DFT results

Compound	Case	Theory	Remark	Minimum Al–Al bond length [Å]	d_max(Al–Al) [Å]	Al–O bond length to the adsorbate [Å]
clean (111) surface of aluminum	surface Al atom (bonded to 9 Al, and to O of the adsorbate; level with the adsorbate-free surface's top heavy atom) beside reacted W(CO)6 (split into C6O5W (on Al) and O (on Al)), adsorption density 0.91 nm⁻²	r2SCAN+rVV10	other products may be lower	2.74	3.00	1.82